Calculated properties

Crystal & Space group & Theory & Remark & Enthalpy of formation [eV atom⁻¹] & lab value \\
\hline
orthorhombic HgO & Imm2 & PBE+D3(BJ) & - & -0.21 & HgO (montroydite, Pnma): formation enthalpy = -21.71 kcal/mol (red form) \\
trigonal Hg$_{6}$S$_{5}$Se & P3m1 & PET-MAD-S 1.6 (machine-learned potential) & - & -0.23 & - \\
B3V3N8 & Pm & DFT-LDA & doubtful: it includes the strain energy of another functional's geometry & -1.07 & - \\
rhombohedral ordered GaTe$_{0.5}$Se$_{0.5}$ & R3m & PET-OMAD-S+D3(BJ) (machine-learned potential) & - & -0.36 & - \\